Computed values

ordered CaCl0.4Br1.6 [No. 85] by PBEsol -> volume 26.5 Å³/atom
intermetallic YNi3 [No. 221] by PET-OMat-S (machine-learned potential) -> bulk modulus 118 GPa